{"formula": "Σ29 (423)[11-2] symmetric tilt grain boundary in fluorite NiSi2", "xc": "PBEsol + Landauer transport", "remark": "the same calculation in r2SCAN missed its lab check on pure metals' clean boundaries", "area-specific resistance [fΩ m²]": 2.83, "average electron reflection coefficient [%]": 63.0, "ballistic Landauer conductance per unit area [×10¹⁵ S/m²]": 0.2230}
{"formula": "elementary step Ni(PF3)* + * → Ni* + PF3* on NiSi(111) (Ni/Si termination)", "xc": "harmonic transition-state theory on RPBE//rev-vdW-DF2", "base-10 logarithm of the forward reaction rate constant in s⁻¹ at 200 °C": 1.5, "base-10 logarithm of the forward reaction rate constant in s⁻¹ at 300 °C": 3.4, "base-10 logarithm of the forward reaction rate constant in s⁻¹ at 400 °C": 4.8, "log10 of the site-normalized backward rate constant in s⁻¹ at unit coverages, 300 °C": 11.0}
{"formula": "CSi", "sg": "F-43m", "case": "1/2[1-10](111) slip, shuffle-type slip, interplanar direction extended by 3%, energy counted with the work against the fixed normal stress", "xc": "r2SCAN", "remark": "not checked against measurements", "unstable SFE with both in-plane and out-of-plane relaxation [mJ/m²]": 3682, "position of the unstable stacking fault as a fraction of the slip vector (normal and lateral relaxation)": 0.5}
{"formula": "the gas-phase reaction Ti(NMe2)(OMe)3 → TiH(OMe)3 + MeN=CH2", "xc": "ωB97M(2)//PBE0-D3(BJ)", "remark": "not checked against measurements", "ΔH‡_298K for a single step [kJ/mol]": 188.5}
{"formula": "SiO2(101) (α-cristobalite, 4.9 NH2/nm²)", "case": "band of the N-H stretch of NH bonded to Hf and Si (one mode per cell) at the reacting site after the step N-H* + HfCl4 → N-HfCl3* + HCl, in-plane cell area of 1.6 nm²", "xc": "PBEsol", "remark": "not checked against measurements; one of several forms of this termination; the product may have lower forms", "IR intensity per cell with the field normal to the surface [km/mol]": 0.4}
{"formula": "β-Si3N4", "sg": "P63/m", "case": "Ti on Si's site next to interstitial H, charge 0, spin 1/2, about Cs symmetry, nucleus: Si with 4 N at 1.67 to 1.75 Å, 3.02 Å from the atom with the most spin, mean of 2 alike", "xc": "r2SCAN on HSE06 geometries", "integrated spin magnetization in the atom's Voronoi volume [electrons]": 0.006}
{"formula": "transition state in the aqueous cleavage of the Hf-O bond of Hf(OH)3-OHf(OH)3 (a cluster model of HfO2) by acid hydrolysis with H3O⁺", "case": "1 further explicit water, etchant at 1 mol/L, hydrolysis; at this point: Hf-O breaks", "xc": "B3LYP-D4/C-PCM", "Hf(central)–O(leaving) bond length [angstrom]": 3.063, "magnitude of the imaginary frequency ν‡ [1/cm]": 110}
{"formula": "rutile TiO2", "case": "(101) film clamped to the lattice of SnO2, space group Pc, the ideal rutile cell's axes", "xc": "r2SCAN+rVV10", "remark": "not checked against measurements; the cell is polar, so this may be a frozen ferroelectric's response; undoped rutile TiO2 comes out much too soft", "ionic contribution to the polarization based on formal charges [μC/cm²]": 32.6}
{"formula": "gas-phase dissociative electron attachment e⁻ + HiPr-amd → CH3CHNHC(CH3)NCH(CH3)2 + CH3⁻", "case": "parent molecule: N,N'-diisopropylacetamidine", "xc": "ωB97M-V//ωB97X-D3(BJ)", "remark": "not checked against measurements", "E_th (thermochemical, 0 K) [eV]": 3.43}
{"formula": "Me-amd* + SiCl3* formation from SiCl3N(C(CH3)(NCH3))(CH3)* on (111)-oriented, Si-terminated CoSi2", "case": "Me-amd: N,N'-dimethylacetamidinate", "xc": "r2SCAN+rVV10//rev-vdW-DF2", "remark": "the same calculation in rev-vdW-DF2 missed its lab check; only an estimate, as no saddle converged", "transition-state energy relative to the gas-phase reactant [eV]": 0.13}
{"formula": "amorphous SiOₓ with x = 1.5 (modelled as Si44O66)", "case": "one H2 molecule, at one cell's bottleneck, in a ring of 7 Si and 7 O atoms, centred 2.29 Å from the nearest atom of the undisturbed glass, closest contact H to O 2.36 Å, at the transition state", "xc": "r2SCAN+rVV10", "remark": "the glass is a bond-switching model", "highest harmonic eigenfrequency of the guest with the glass immobilised [1/cm]": 4480, "2nd highest harmonic frequency of the guest (host atoms fixed) [1/cm]": 670, "harmonic vibrational frequency of the guest's 3rd highest mode with the glass atoms frozen [1/cm]": 420, "guest harm. vib. freq. (4th highest, glass fixed) [1/cm]": 270, "guest harm. vib. freq. (5th highest, glass fixed) [1/cm]": 200}
{"formula": "gas-phase dissociation Nb(NtBu)Br → NbBr + NtBu", "xc": "ωB97M-V//ωB97X-D3(BJ)", "remark": "not checked against measurements", "D_0 [eV]": 5.31}